Calculated properties

thermal ALD Ir on Ir(111), pulse sequence IrCl(CO)3 → O2 → CH3OH, doses: 10 Pa for 2 s then 100 Pa for 10 s then 100 Pa for 10 s, with 5 s purges / a mean-field microkinetic model on RPBE//rev-vdW-DF2 (worse than guessing on published processes) (remark: this model missed its lab check; the model has no sink for the precursor's carbon, so any that stays limits growth; etching; that may be false, as this functional puts deposition too far uphill; etching may be this functional's error) / net growth per cycle (GPC) of Ir at 200 °C -30 atoms/nm² / net growth per cycle (GPC) of Ir at 300 °C -12000 atoms/nm² / net growth per cycle (GPC) of Ir at 400 °C -48000 atoms/nm²